Simulation summary

crystal & space group & method & basal-plane ρλ [10⁻¹⁶ Ω m²] & (ρλ)_c [10⁻¹⁶ Ω m²] \\
\hline
Ag₃Pt & P4/mmm, no. 123 & r²SCAN & 8.427 & 13.61 \\
AgAu & P3̄m1, no. 164 & r²SCAN & 8.012 & 12.21 \\